- Sb on W's site in amorphous WSi2, mean over sites: PBEsol on r2SCAN geometries (remark: not checked against measurements; a learned potential made the glass; some hops differ from the host atom's; sites were chosen for an easy hop of the host's atom) attractive interaction energy with a neighbouring W vacancy (negative if repulsive) 0.90 eV, relative activation energy for vacancy hopping vs W (barrier difference less binding) -2.24 eV
- Si on W's site in amorphous W50Si20N30, mean over sites: PBEsol on r2SCAN geometries (remark: not checked against measurements; a learned potential made the glass; some hops differ from the host atom's; some hops don't start from their lowest state; only 2 sites gave a value; sites were chosen for an easy hop of the host's atom) attractive interaction energy with a neighbouring W vacancy (negative if repulsive) 0.12 eV, relative activation energy for vacancy hopping vs W (barrier difference less binding) -1.14 eV